When the boron–fluorine complex (BSi–FO) in α-quartz silica [No. 154] (charge -1, spin 1/2, about C1 symmetry, nucleus: O with 2 Si at 1.60 to 1.65 Å, 1.65 Å from the atom with the most spin, the lower in isotropic coupling's size of 2 such) is calculated with r2SCAN on HSE06 geometries (remark: this charge is never the stable one; in a test radical the isotropic part was over 25% off the all-electron value), the isotropic ¹⁷O hyperfine coupling a is -52.5 MHz and the axial ¹⁷O hyperfine coupling b (A∥ = a + 2b) is -6.03 MHz.
We ran r2SCAN on HSE06 geometries on the yttrium–vacancy complex (YHf–VO) in monoclinic hafnium oxide (charge 0, spin 1/2, on the O site with 3 Hf at a mean 2.08 Å, about C1 symmetry, nucleus: O with 3 Hf at 2.10 to 2.26 Å and 1 Y at 2.29 Å, 4.5 Å from the atom with the most spin) (remark: in a test radical the isotropic part was over 25% off the all-electron value) and found that its isotropic ¹⁷O hyperfine coupling a is -9.61 MHz and its axial ¹⁷O hyperfine coupling b (A∥ = a + 2b) is -3.42 MHz.